Calculated properties

HSEsol predicts that the (100) surface plane of tetragonal V₈Ir (No. 139) (17.8-Å-thick slab) has a computed band gap of 0.00 eV.
HSE03 predicts that the (100) surface plane of monoclinic Pd₈Al₂Sb (No. 12) (13.2-Å-thick slab) has a computed band gap of 0.00 eV.
HSE06 hybrid DFT predicts that monoclinic Ag₂CuAl (No. 12) has a computed band gap of 0.00 eV.
rev-vdW-DF2 gives the (11-20) surface plane of trigonal VWTaC₃ (No. 156) (9.2-Å-thick slab) a computed band gap of 0.00 eV.
HSE06 hybrid DFT predicts that the (110) surface plane of tetragonal Zr₄VCN₄ (No. 107) (6.8-Å-thick slab) has a computed band gap of 0.00 eV.
r2SCAN meta-GGA gives rhombohedral Mg₂GaIn₃O₈ (No. 160) a computed band gap of 2.00 eV.
r2SCAN+rVV10 predicts that RaCd2As2 (P-3m1) has a computed band gap of 0.44 eV.
As measured, bulk InSbSe3 (α, orthorhombic) has a band gap of 1.1 eV. N12-SX gives an isolated sheet of trigonal InSbSe₃ (No. 156) (3 ML) a computed band gap of 0.46 eV.
HSE06 hybrid DFT gives a film with its surfaces parallel to the (100) planes of PtSiS (approximately 9 Å thick, with Te on the outermost S sites) a computed band gap of 0.65 eV.
TASK gives a film with its surfaces parallel to the (110) planes of BaSrIn (approximately 14 Å thick) a computed band gap of 0.00 eV.
HSEsol predicts that orthorhombic NbVSi (No. 62) has a computed band gap of 0.00 eV.
DFT (PBEsol) predicts that orthorhombic In₂SeS (No. 31) (remark: doubtful: it relaxed to a cell whose proportions differ from the given one's by over 8%) has a computed band gap of 0.51 eV.
HSE06 hybrid DFT gives the (110) surface plane of tetragonal W₂IrRh (No. 123) (7.7-Å-thick slab) a computed band gap of 0.00 eV.
DFT (PBEsol) gives the (10-10) surface plane of trigonal BaCoO₂ (No. 152) (6.6-Å-thick slab) a computed band gap of 0.00 eV.
r2SCAN meta-GGA gives the (100) surface plane of tetragonal LaAgO (No. 129) (10.0-Å-thick slab) (remark: doubtful: the gap is so narrow that the bands may be crossed or inverted) a computed band gap of 0.04 eV.
PBEsol+DMFT predicts that CoPt2Pd (P4/mmm) has a computed band gap of 0.00 eV.